First-principles data

GGA-PBEsol run on Bi1 K2 S4 Y1 (P2/m, monoclinic), neutral K vacancy (V_K) (site 2 of 2), 32-atom host supercell, chemical potentials taken from the elemental phases finished: E_form = 3.27 eV
GGA-PBEsol run on La8GeSe7 (I4/mmm), neutral La vacancy (site 3 of 3), 32-atom cell, from the pure elements finished: E_form = 3.01 eV
OFR2 run on Ag1 Al1 Y1 (P-6m2, hexagonal), neutral Y-on-Ag antisite defect (Y_Ag), 36-atom host supercell, chemical potentials taken from the elemental phases (remark: doubtful: it includes the strain energy of another functional's geometry) finished: E_form = 1.50 eV
PET-OMat-S (machine-learned potential) run on Cr1 Rb1 Se4 Sn1 (Pm, monoclinic), neutral Se vacancy (V_Se) (site 1 of 4), 28-atom host supercell, chemical potentials taken from the elemental phases (remark: doubtful: the cells may differ in a second way, such as a distortion that only some of them made, so their differences needn't come from the stated change) finished: E_form = 1.12 eV
GGA-PBEsol run on Ni2Cu4Al9 (P-3m1), neutral Al-on-Cu antisite (next to 8 Al and 3 Cu), 45-atom cell, from the pure elements finished: E_form = 2.04 eV
r²SCAN run on Pt3 Sr1 (R-3m, rhombohedral), neutral Pt vacancy (V_Pt) (site 2 of 3), 36-atom host supercell, Sr-rich regime finished: E_form = -0.44 eV
r²SCAN run on NbMnRu2 (P4/mmm), neutral Ru-on-Nb antisite, 32-atom cell, from the pure elements finished: E_form = 2.50 eV
GGA-PBEsol run on Al6 As3 P1 Sb2 (P3m1, trigonal), neutral Al vacancy (V_Al) (site 5 of 6), 48-atom host supercell, chemical potentials taken from the elemental phases (remark: doubtful) finished: E_form = 2.82 eV